KGe in I41/acd by r2SCAN -> lattice thermal conductivity along a at 300 K by the Boltzmann equation in r2SCAN 0.46 W/(m K), lattice thermal conductivity along b at 300 K by the Boltzmann equation in r2SCAN 0.46 W/(m K), lattice thermal conductivity along c at 300 K by the Boltzmann equation in r2SCAN 0.42 W/(m K), free path beyond which half of the heat is carried at 300 K by the Boltzmann equation in r2SCAN 14.6 nm, mean lattice thermal conductivity with one isotope of each element at 300 K by the Boltzmann equation in r2SCAN 0.44 W/(m K), share of the heat-carrying phonons' scattering that is by four-phonon collisions at 300 K by the Boltzmann equation in r2SCAN 8.5 %
ZnCsPO4 in No. 33 by TASK -> calculated excess of the least direct gap over the band gap in TASK 0.00 eV
Cd2SrO3 in No. 63 by r2SCAN -> net moment 0.00 μB/atom
(100)-oriented xenotime-type HoAsO4 surface by r2SCAN (remark: 4f levels left out) -> ionization energy 7.82 eV
Ir7Mn4Ge6 in No. 229 by r2SCAN -> bulk modulus 193 GPa
GdLa2O3 in No. 164 by r2SCAN, harmonic -> top of the phonon spectrum by r2SCAN 371 cm⁻¹, lowest phonon among the waves that double the cell (negative if imaginary) by r2SCAN 56 cm⁻¹, ratio of the lowest phonon gap's upper edge to its lower (1 if there is no gap) by r2SCAN 1.58, harmonic heat capacity per volume at 298 K by r2SCAN 2.287 MJ/(m³·K)
CsTe4Se2 in P1 by r2SCAN+rVV10 -> density 5.07 g/cm³, energy above competing phases 56 meV/atom, cohesive energy 2.65 eV/atom
InZnSbSe in No. 160 by HSE06+D3 (remark: without spin-orbit coupling) -> calculated band gap 0.22 eV